PBE+D3(BJ) run on Bi2Nb2Se7Te in Pm, #6 finished: mean shortest distance from Te to any other atom = 2.930 Å, mean shortest distance from Se to any other atom = 2.596 Å